Computed values

r2SCAN molecular dynamics predicts that the recoil ejection of Al from the surface of initially bare Al(110), then modified (added O: 6.7 per nm²) (kick along the outward normal to the Al atom, which has 7 Al-Al and 4 Al-O bonds to the surface and lies 1.75 Å below the highest atom, 0.90 nm² cell at 0 K, one trajectory after a recoil of 8.683 eV) has a local magnetic moment in the atomic spheres of the Al at 6.97 fs of 0.00 μ_B, a local magnetic moment in the atomic spheres of the Al at 14.47 fs of 0.20 μ_B, a local magnetic moment in the atomic spheres of the Al at 21.32 fs of 0.13 μ_B, a local magnetic moment in the atomic spheres of the Al at 30.89 fs of 0.00 μ_B, a local magnetic moment in the atomic spheres of the Al at 41.97 fs of 0.00 μ_B and a local magnetic moment in the atomic spheres of the Al at 52.51 fs of 0.00 μ_B. r2SCAN molecular dynamics gives the recoil ejection of Al from the surface of clean (10$\bar{1}$0) surface of AlN (kick 50° from the outward normal at a random open azimuth to the Al atom with 3 Al-N bonds to the surface, 0.21 Å below the highest atom, 0.93 nm² cell at 0 K, single trajectory after a 22.91 eV recoil) a local magnetic moment in the atomic spheres of the Al at 58.77 fs of 0.00 μ_B, a local magnetic moment in the atomic spheres of the Al at 75.92 fs of 0.05 μ_B and a local magnetic moment in the atomic spheres of the Al at 96.04 fs of 0.08 μ_B.